Compound & Case & Functional & Remark & Result \\
\hline
gas-phase reaction TaF4(OiPr) → TaF3(OiPr) + F & - & PBE0-D3(BJ) & - & Ta-F bond length to the leaving ligand in the reactant 1.885 Å; sum of Wiberg-Mayer bond orders to the leaving ligand 0.76; reciprocal of the compliance constant of the bond that breaks 390 N/m; Bader fragment charge of the leaving ligand before dissociation -0.69 e; electronic dissociation energy to frozen fragments 666 kJ mol⁻¹ \\
M-phase (P21/c) HfO$_2$ (110) film with 8 layers of metal ions and vacuum on both sides & with 4 H2O taken up on each face per 38 Å² cell & one-shot HSE06 on r²SCAN+rVV10 orbitals and geometries & not checked against measurements; some molecules are loosely bound and turn easily; sensitive to the arrangement of H & IP − IP_bare (each from the bulk valence band edge and averaged over both faces) 0.49 eV \\
N on O's site in amorphous InGaZnO4 (cooled at 270 K/ps) & at an O site originally bonded to Ga at 1.82 Å, In at 2.14 Å, In at 2.32 Å & DD-PBE0 & a learned potential made the glass; not checked against measurements, and a related check on crystals missed; a single hole may be bound too weakly; one site in one model & charge-state transition level (+/0) under the CBM 0.66 eV; charge-state transition level (0/-) under the CBM 1.36 eV; charge-state transition level (+/0) referenced to the VBM 2.76 eV; charge-state transition level (0/-) referenced to the VBM 2.06 eV \\
bare W(110) & reaction SiH2(NEt2)2 → SiH(NEt2)2* + H* (SiH2(NEt2)2 = bis(diethylamino)silane), 1.13 nm² cell & optB88-vdW//r²SCAN+rVV10 & r2SCAN+rVV10 missed its lab check on barriers; crowded by its periodic images & activation energy E$_a$ referenced to the adsorbed state 0.11 eV \\